Calculated properties

TaGe (Pnma, #62) was studied in r2SCAN meta-GGA, where its rigidity modulus equals 54 GPa and its modulus of elasticity in tension equals 148 GPa.
La3CoZn (C2/m) was studied in r2SCAN meta-GGA, where its rigidity modulus equals 15 GPa and its modulus of elasticity in tension equals 40 GPa.
Within r2SCAN meta-GGA, Hf₃ZrN₄ (R3̄m, #166) is found to have a rigidity modulus of 165 GPa and a modulus of elasticity in tension of 413 GPa.
Within r2SCAN meta-GGA, Sr4Hg3Tl (I4/mmm) is found to have a rigidity modulus of 19 GPa and a modulus of elasticity in tension of 48 GPa.
Within r2SCAN meta-GGA, CrIr₃ (P6̄m2, #187) is found to have a rigidity modulus of 159 GPa and a modulus of elasticity in tension of 402 GPa.
Within r2SCAN+rVV10, CdInSbTe (Pmn2₁, #31) is found to have a rigidity modulus of 17 GPa and a modulus of elasticity in tension of 46 GPa.
strontium cerium oxide (Pnma, #62) was studied in r2SCAN+rVV10, where its rigidity modulus equals 55 GPa and its modulus of elasticity in tension equals 144 GPa.
Within r2SCAN meta-GGA, LiMgIrSn (F4̄3m, #216) is found to have a rigidity modulus of 50 GPa and a modulus of elasticity in tension of 130 GPa.
Rh₆Sn₄B (P6₃/mmc, #194) was studied in r2SCAN meta-GGA, where its rigidity modulus equals 77 GPa and its modulus of elasticity in tension equals 200 GPa.
Zr₄ON (P3̄m1, #164) was studied in r2SCAN meta-GGA, where its rigidity modulus equals 95 GPa and its modulus of elasticity in tension equals 241 GPa.
Within r2SCAN meta-GGA, Sc₇Au₂Se₂ (Imm2, #44) is found to have a rigidity modulus of 40 GPa and a modulus of elasticity in tension of 104 GPa.
Within r2SCAN meta-GGA, MgHfF₆ (Fm3̄m, #225) is found to have a rigidity modulus of 41 GPa and a modulus of elasticity in tension of 105 GPa.